Simulation summary

According to r²SCAN on HSE06 geometries, a pair made of substitutional oxygen and substitutional oxygen (OC–OC) in diamond (C) (charge +1, spin 1/2, about Cs symmetry, nucleus: C with 4 C at 1.53 to 1.55 Å, 2.33 Å from the atom with the most spin, mean of 2 alike) (remark: in a test radical the isotropic part was over 25% off the all-electron value) has a ¹³C Fermi contact term a of 46.7 MHz and a b(¹³C) (where A∥ = a + 2b) of 4.44 MHz.
According to r²SCAN ΔSCF on r²SCAN+rVV10 geometries, a surface Al atom (bonded to 3 O, and to Cl of the adsorbate; 0.3 Å above the adsorbate-free surface's top heavy atom; one of 3 alike) beside reacted WCl6 (split into Cl5OW (with O from the slab, on Al) and Cl (on Al)) on bare α-Al2O3(0001) (coverage 0.73 per nm²) (remark: its lab check passed, but had no case like this; its calibration, in a metal, may not carry over; other products may be lower) has an Al 2p3/2 binding energy (referenced to the vacuum level of the adsorbate-free surface, calibrated to one measured line) of 78.60 eV.
At the ωB97M-V/SMD//B3LYP-D4 level, NH$_4$⁺-assisted cleavage by F⁻ of the Si–O bond in a Si(OH)F$_2$-OSi(OH)$_3$ cluster representing SiO$_2$ in water (3 additional explicit water molecules, 1 M preassociated etchant, associative pathway) (remark: this method missed its lab check) shows a complexation free energy at 25 °C (reactant complex minus separated reactants) of -4.1 kJ mol⁻¹, an activation free energy from the separated reactants to the first transition state (Si–F bond formation) at 25 °C of 14.8 kJ mol⁻¹, a ΔG for forming the first intermediate, an adduct, from the separate reactants at 25 °C of -28.1 kJ mol⁻¹, a ΔG(separated reactants → transition state 2) for forming the Si–O bond at 25 °C of 8.3 kJ mol⁻¹, a Gibbs free energy of the second intermediate (adduct) relative to the separated reactants at 25 °C of 0.1 kJ mol⁻¹ and a Gibbs free energy of TS3 (3 H transfers) relative to the separated reactants at 25 °C of 39.1 kJ mol⁻¹.
According to r²SCAN, substitutional lanthanum on the aluminum site (LaAl) in InAl$_3$As$_4$ [P$\bar{4}$3m, #215] (chemically ordered alloy) has a Q$_{Bader}$(La), q = 0 of 1.67 e.
According to rev-vdW-DF2, the Rh(100) surface reaction Cp → cyclo[CCHCHCHCH] + H (all species adsorbed) has a transition-state C–H bond length for the bond being broken of 1.68 Å, a modulus of the imaginary harmonic frequency of the transition structure on a rigid slab of 774 cm^-1, a q$_{Bader}$(ads) at the TS of -0.27 e and a ZPE correction to the forward barrier of -0.17 eV.
According to r²SCAN+rVV10, wurtzite GaN co-doped with Mg (8.33% of cation sites) and Ta (4.17% of cation sites) (stress-free, single Ga$_{42}$Mg$_4$Ta$_2$N$_{48}$ special quasirandom structure, collective polarization reversal through the hexagonal-BN-like intermediate) has a volume per cation site at the transition state of 22.44 Å^3, a c/a ratio at the transition state of 1.397 and a computed E$_g$ (at the transition state) of 1.9 eV.
According to r²SCAN+rVV10//rev-vdW-DF2, SiH$_2$I adsorbed at 2.9 PF$_3$ nm⁻² precoverage on the Ni-terminated δ-Ni$_2$Si(100) surface (axes b<a<c) (lateral cell area: 1.05 nm²) (remark: the same calculation in rev-vdW-DF2 missed its lab check on clean surfaces; the layer rearranges into a higher form than its reference, and a lower one may exist; a pose with a barely broken bond is lower; an adsorbed state may be short-lived) has a change in E$_{ads}$ with respect to the pristine surface (positive = less strongly bound) of 0.59 eV.
According to HISS, Cr on Ti's site in anatase TiO2 [I41/amd] (net spin 2 μB at charge 0 and 3 μB at charge -1) (remark: such values missed their lab check) has an E$_{em}$ for electron capture at q = 0 (vertical, if radiative) of 1.20 eV and a vertical electron photoionization energy of the defect in charge state -1 of 3.62 eV.
At the r²SCAN-D4//ωB97X-D3(BJ) level, the gas-phase reaction of Pt(CH$_2$CHCH$_2$)$_2$ with N$_2$H$_4$ giving the oxidative-addition product Pt(CH$_2$CHCH$_2$)$_2$(NH$_2$)$_2$ (remark: the same calculation in ωB97M-V missed its lab check on transition metals' reaction enthalpies; a species has a lower, rearranged form) shows a H(products) − H(reactants) at 298 K of -0.6 kJ mol⁻¹.
According to r²SCAN, an O atom (neighbours In at 2.09 Å (which has 5 O), In at 2.18 Å (6 O), In at 2.22 Å (6 O), In at 2.27 Å (6 O)) in In$_2$O$_3$ (amorphous) (melt-quench model no. 7, without defects) (remark: not checked against measurements; a learned potential made the glass) has an initial-state O 1s binding energy relative to the average for oxygen in the defect-free film of -0.05 eV.
At the r²SCAN+rVV10 level, anatase-phase TiO$_2$ in which 1 Nd and 1 Ta replace Ti atoms in a cell of 16 formula units (stress-free P1 structure, lowest-energy arrangement identified) (remark: not checked against measurements) shows an average Ti bond length of 1.941 Å, an effective co-ordination number of titanium of 5.7, an average Nd bond length of 2.274 Å, an effective co-ordination number of neodymium of 5.8, an average Ta bond length of 1.979 Å and an effective co-ordination number of tantalum of 5.9.
At the r²SCAN+rVV10 level, the band of the O-H stretch of weakly hydrogen-bonded OH bonded to Si (3 modes per cell) at the reacting site before the step Mg-O-H* + HfCl4 → Mg-O-HfCl3* + HCl (earlier: MgCp2 binds at O-H and loses Cp as CpH, then H2O replaces the grafted group's Cp with OH, releasing CpH) on (101) surface of α-cristobalite SiO$_2$ with 4.9 Q³ silanols/nm² (A$_{cell}$ = 1.6 nm²) (remark: such values missed their lab check in r2SCAN+rVV10; other bonds also changed, which the equation doesn't show) shows a ν̃_harm of the band's lowest-wavenumber component of 3638 cm^-1, an upper end of the band's harmonic frequency range of 3689 cm^-1, a harmonic frequency ω seen with the IR field perpendicular to the surface plane of 3674 cm^-1 and a harmonic IR band position for light polarized parallel to the surface of 3658 cm^-1.
According to r²SCAN+rVV10//rev-vdW-DF2, SiCl$_4$/Si-terminated TaSi$_2$(10$\bar{1}$2) with an I precoverage of 6.5 nm⁻² (lateral cell area: 1.53 nm²) (remark: the same calculation in rev-vdW-DF2 missed its lab check on clean surfaces; the surface itself rearranges; an adsorbed state may be short-lived; the search may have missed a lower arrangement of the layer) has an energy of adsorption (negative = exothermic) of -0.49 eV and a change in E$_{ads}$ with respect to the pristine surface (positive = less strongly bound) of -0.06 eV.
At the HSE06 level, an interstitial molybdenum atom (Mo$_\text{i}$) in 4H-SiC (4H polytype, charge +3, spin 3/2, about C3v symmetry, nucleus: Mo with 6 C at 2.11 to 2.32 Å and 6 Si at 2.27 to 2.56 Å, part of the defect and with the most spin) (remark: transition-metal guests' couplings missed their lab check; the ground state is unsure; the orbital term is left out, and may be large) shows a ⁹⁵Mo principal hyperfine coupling constant of smallest magnitude of 46.5 MHz, a ⁹⁵Mo principal hyperfine coupling constant of intermediate magnitude of 51.8 MHz, a largest-magnitude principal value of the ⁹⁵Mo hyperfine tensor of 51.8 MHz and a core spin-polarisation contribution to A$_{iso}$(⁹⁵Mo) of 10.3 MHz.
At the r²SCAN level, a free-standing 1.9 nm thick (10-10) film of Pd2Al3 [P-3m1] (16 atomic layers, both faces Al-terminated, 300 K, current along [1-210], by projection on atomic spheres) shows a proportion of the total ballistic conductance G$_{bal}$ in atomic plane 7 from the top (a plane of aluminum) of 1.4 % and a G$_{layer}$/G$_{total}$ (ballistic, layer 8 from the top, Al/Pd) of 9.1 %.
At the TASK level, the oxygen vacancy with an added hydrogen atom near the interface of amorphous HfO$_2$ deposited on monolayer WS$_2$ (in the amorphous HfO$_2$, 1.1 Å away from interface 1) (remark: one site in one model; shallow levels aren't counted; the passivant doesn't stay bonded at the defect; includes a wider rearrangement of the stack) shows a stable net charge for a Fermi energy anywhere between the band edges of the WS$_2$ monolayer of 3 e.
According to rev-vdW-DF2, an ordered monolayer of the thiol C6H6S (R-SH → RS* + ½ H2, R = phenyl) on bare Ni(111) (3.21 molecules per nm², 1 per cell) (remark: this kind of calculation missed its lab check; such tilts were far too large; a ring has leant over, and binds through its carbons) has a tail-group tilt (from surface normal) of 67 deg.
According to ωB97X-D3(BJ), the gas-phase oxygen transfer Ir(acac)(cod) + N2O → IrO(acac)(cod) + N2 (acac: acetylacetonate, cod: 1,5-cyclooctadiene) has an entropy of activation along the spin-triplet route from free reactants at 298 K (1 bar standard state) of -135.2 J/(mol K) and a ZPE(TS) − ZPE(separated reactants) for the triplet channel of -6.8 kJ mol⁻¹.
According to LAK on r²SCAN geometries, a Ga atom (bonded to 4 O; 3.89 Å from the defect) at an O vacancy holding one H (charge -1; as H on metal; the missing O was bonded to 1 Ga and 3 Zn; nearest metals Zn at 1.3 Å, Ga at 1.7 Å, Zn at 2.0 Å, Zn at 2.1 Å and Zn at 3.2 Å) in amorphous gallium zinc oxide with an atomic Ga:Zn ratio of 1:2 (remark: such values missed their lab check; a learned potential made the glass; it may ionize in a larger cell; metals trap two of the electrons, and in HSE06 such forms are almost never as stable as charge +1; the sign means little, as η is near 1) has a C_Q (e²qQ/h) of ⁷¹Ga of -24.8 MHz.
At the TASK level, an O vacancy near the interface of amorphous Y2O3 on amorphous SiO2 (2.7 Å into the amorphous Y2O3 from interface 1, at a site bonded to 4 Y) (remark: one site in one model; shallow levels aren't counted; the defect moves or rebonds away from this site; a lower structure may be missing) shows a stable defect charge at E$_F$ − E$_V$ = 0, with E$_V$ that of a-Y$_2$O$_3$ of 2 e and a stable charge q with the Fermi energy at the amorphous Y$_2$O$_3$ conduction-band edge of -2 e.
At the r²SCAN+rVV10 level, the reaction N-H* + ZrCp(NMe2)3 → N-Zr(C5H5)(NMe2)2* + HNMe2 (first ligand exchange) on dimerized silicon (100)-(2×1) whose dimers each carry one hydrogen atom and one NH$_2$ group, the latter always on the same side of the row (lateral cell size 1.18 nm²) shows a length of the newly formed Zr–N bond in the product of 2.12 Å.
According to HSE06 on r²SCAN geometries, a Ga atom (bonded to 4 O; to 5 O without the defect; 2.26 Å from the defect) at an O vacancy (charge +2; the missing O was bonded to 1 In and 3 Ga; nearest metals In at 2.0 Å, Ga at 2.3 Å, Ga at 2.3 Å, Ga at 2.6 Å and Ga at 3.4 Å) in In-Ga-Zn oxide (amorphous, 1:2:1 metal atomic ratio) (remark: such values missed their lab check; a learned potential made the glass; includes a lasting rearrangement of the glass) has a C_Q (e²qQ/h) of ⁷¹Ga of 17.0 MHz.
According to r²SCAN, a Ga atom (bonded to 4 O; 3.31 Å from the defect) at an O vacancy holding one H (charge -1; as H on metal; the missing O was bonded to 1 In and 2 Ga; nearest metals Ga at 1.5 Å, In at 1.6 Å, Ga at 2.3 Å, Ga at 3.3 Å and In at 3.4 Å) in amorphous indium gallium oxide with an atomic In:Ga ratio of 1:2 (remark: such values missed their lab check; a learned potential made the glass; metals trap two of the electrons, and in HSE06 such forms are almost never as stable as charge +1) has a C_Q (e²qQ/h) of ⁷¹Ga of 14.8 MHz and an EFG tensor asymmetry of 0.59.
According to r²SCAN, an extra La atom in amorphous SiO2 of ordinary density, built by bond switching (charge 0, mean over cells' lowest sites) (remark: not checked against measurements; the glass is a bond-switching model) has an E$_{sol}$ vs. bulk La of 0.34 eV and an E$_{sol}$ (ref. free La atom) of -3.59 eV.